At the GGA-PBEsol level, epitaxial V strained to the in-plane lattice of Al(100) (remark: the same calculation in r2SCAN+rVV10 missed its lab check on wetting; a layer relaxed to another structure in this method) shows an incremental formation energy per atom of layer 2 vs. unstrained bulk metal of -0.14 eV and an incremental formation energy per atom of layer 3 vs. unstrained bulk metal of -0.03 eV.
According to rev-vdW-DF2, epitaxial Rh strained to the in-plane lattice of Mo(100) (remark: the same calculation in r2SCAN+rVV10 missed its lab check on wetting; a stack has a lower form in a 2×2 cell) has an incremental formation energy per atom of layer 2 vs. unstrained bulk metal of 0.39 eV and an incremental formation energy per atom of layer 3 vs. unstrained bulk metal of 0.32 eV.
According to rev-vdW-DF2, epitaxial Zn strained to the in-plane lattice of Ag(110) (remark: the same calculation in r2SCAN+rVV10 missed its lab check on wetting; two layers have merged into one denser, buckled layer) has an incremental formation energy per atom of layer 2 vs. unstrained bulk metal of 0.10 eV and an incremental formation energy per atom of layer 3 vs. unstrained bulk metal of -0.18 eV.
According to GGA-PBEsol, pseudomorphic V on Mg(0001) (remark: the same calculation in r2SCAN+rVV10 missed its lab check on wetting; a layer relaxed to another structure in this method) has an incremental formation energy per atom of layer 2 vs. unstrained bulk metal of -0.19 eV and an incremental formation energy per atom of layer 3 vs. unstrained bulk metal of 0.90 eV.
At the RPBE level, pseudomorphic V on O-terminated TiN(111) (1 ML O at the next N positions) (remark: the same calculation in r2SCAN+rVV10 missed its lab check on wetting; a layer relaxed to another structure in this method; an idealized termination) shows an incremental formation energy per atom of layer 2 vs. unstrained bulk metal of -0.13 eV and an incremental formation energy per atom of layer 3 vs. unstrained bulk metal of 0.24 eV.
According to RPBE, epitaxial Fe strained to the in-plane lattice of Pd(100) (remark: the same calculation in r2SCAN+rVV10 missed its lab check on wetting; the slab's magnetism may be an artefact) has an incremental formation energy per atom of layer 2 vs. unstrained bulk metal of 0.02 eV, an incremental formation energy per atom of layer 3 vs. unstrained bulk metal of -0.04 eV and a ΔE_bury per atom (first ML beneath one substrate layer) of -0.84 eV.
At the r2SCAN+rVV10 level, epitaxial W strained to the in-plane lattice of V(110) (remark: this method missed its lab check on wetting; the slab's magnetism may be an artefact) shows an incremental formation energy per atom of layer 2 vs. unstrained bulk metal of 0.33 eV, an incremental formation energy per atom of layer 3 vs. unstrained bulk metal of 0.28 eV and a ΔE_bury per atom (first ML beneath one substrate layer) of -0.08 eV.
According to GGA-PBEsol, epitaxial Ni strained to the in-plane lattice of Ag(110) (remark: the same calculation in r2SCAN+rVV10 missed its lab check on wetting; two layers have merged into one denser, buckled layer) has an incremental formation energy per atom of layer 2 vs. unstrained bulk metal of 0.62 eV and an incremental formation energy per atom of layer 3 vs. unstrained bulk metal of -0.07 eV.
According to r2SCAN+rVV10, pseudomorphic copper on the bare (100) face of cubic-phase TaN (remark: this method missed its lab check on wetting; depends on the slab's thickness, as the crystal is unstable; includes a change of the substrate itself; a form with a torn or sheared substrate is lower; a soft, vacancy-free slab, unlike the real crystal; the slab's layers can slide, which moves energies by 0.2 eV) has an incremental formation energy per atom of layer 2 vs. unstrained bulk metal of -0.31 eV.
According to RPBE, epitaxial Rh strained to the in-plane lattice of Ni(111) (remark: the same calculation in r2SCAN+rVV10 missed its lab check on wetting) has an incremental formation energy per atom of layer 2 vs. unstrained bulk metal of 0.45 eV, an incremental formation energy per atom of layer 3 vs. unstrained bulk metal of 0.43 eV and a ΔE_bury per atom (first ML beneath one substrate layer) of 0.13 eV.
At the GGA-PBEsol level, pseudomorphic osmium on the bare (100) face of cubic-phase TaN (remark: the same calculation in r2SCAN+rVV10 missed its lab check on wetting; depends on the slab's thickness, as the crystal is unstable; a layer relaxed to another structure in this method; includes a change of the substrate itself; a form with a torn or sheared substrate is lower; a soft, vacancy-free slab, unlike the real crystal; the slab's layers can slide, which moves energies by 0.2 eV) shows an incremental formation energy per atom of layer 2 vs. unstrained bulk metal of 0.74 eV.
At the rev-vdW-DF2 level, pseudomorphic Pb on bare ZrN(100) (remark: the same calculation in r2SCAN+rVV10 missed its lab check on wetting; a layer relaxed to another structure in this method) shows an incremental formation energy per atom of layer 2 vs. unstrained bulk metal of 0.04 eV.
At the GGA-PBEsol level, pseudomorphic Cu on Al(110) (remark: the same calculation in r2SCAN+rVV10 missed its lab check on wetting; two layers have merged into one denser, buckled layer; includes a change of the substrate itself) shows an incremental formation energy per atom of layer 2 vs. unstrained bulk metal of 0.41 eV.
At the r2SCAN+rVV10 level, pseudomorphic Pd on bare cubic TaN(100) (remark: this method missed its lab check on wetting; this method wrongly makes the bulk metal magnetic; depends on the slab's thickness, as the crystal is unstable; includes a change of the substrate itself; a form with a torn or sheared substrate is lower; a soft, vacancy-free slab, unlike the real crystal; the slab's layers can slide, which moves energies by 0.2 eV) shows an incremental formation energy per atom of layer 2 vs. unstrained bulk metal of -0.01 eV.
At the rev-vdW-DF2 level, epitaxial Co strained to the in-plane lattice of Ag(110) (remark: the same calculation in r2SCAN+rVV10 missed its lab check on wetting; two layers have merged into one denser, buckled layer) shows an incremental formation energy per atom of layer 2 vs. unstrained bulk metal of 0.54 eV and an incremental formation energy per atom of layer 3 vs. unstrained bulk metal of -0.08 eV.
At the r2SCAN+rVV10 level, pseudomorphic tungsten on the bare (100) face of cubic-phase TaN (remark: this method missed its lab check on wetting; depends on the slab's thickness, as the crystal is unstable; includes a change of the substrate itself; a soft, vacancy-free slab, unlike the real crystal; the slab's layers can slide, which moves energies by 0.2 eV) shows an incremental formation energy per atom of layer 2 vs. unstrained bulk metal of -0.52 eV.